First-principles data

1. TiMnSb (P4/nmm): r²SCAN cell volume per atom 18.5 Å³ per atom